- Ho5AsTe5 (C2/m): r²SCAN+rVV10 ΔE for the lowest-energy site swap of two unlike atoms 0.39 eV
- iron disilicide (Cmce): r2SCAN ΔE for the lowest-energy site swap of two unlike atoms 3.73 eV
- LaNiAs (P63/mmc), elements: metals: r²SCAN+rVV10 (remark: another defect is cheaper) ΔE for the lowest-energy site swap of two unlike atoms 2.59 eV
- FeWN2 (P63/mmc): r2SCAN ΔE for the lowest-energy site swap of two unlike atoms 2.55 eV
- SrCuP (P63/mmc), elements: metals: r2SCAN (remark: another defect is cheaper) ΔE for the lowest-energy site swap of two unlike atoms 5.06 eV
- Heusler Co2TiAl (Fm-3m): r2SCAN ΔE for the lowest-energy site swap of two unlike atoms 1.39 eV
- Fe2VGa (Fm-3m), elements: metals: LDA ΔE for the lowest-energy site swap of two unlike atoms 0.85 eV
- Hf4Mn2In5 (P2/m): r2SCAN ΔE for the lowest-energy site swap of two unlike atoms 1.00 eV
- MgTa2O6 (P42/mnm), elements: metals: HSE06 ΔE for the lowest-energy site swap of two unlike atoms 0.86 eV
- Rh2AuSn4 (R-3m): r2SCAN ΔE for the lowest-energy site swap of two unlike atoms 0.39 eV
- ZrTa2N (P4/nmm): r2SCAN ΔE for the lowest-energy site swap of two unlike atoms 1.83 eV
- Cr3Si-type Mo3Os: r2SCAN ΔE for the lowest-energy site swap of two unlike atoms 0.60 eV
- Tl3BSe3 (P21/m): r2SCAN ΔE for the lowest-energy site swap of two unlike atoms 1.58 eV
- ScCoGe (Pnma), elements: metals: r2SCAN ΔE for the lowest-energy site swap of two unlike atoms 2.54 eV
- AuBe5-type HfNi5: r2SCAN ΔE for the lowest-energy site swap of two unlike atoms 2.01 eV
- Ag2MgSiSe4 (I-42m): HSE06 ΔE for the lowest-energy site swap of two unlike atoms 0.19 eV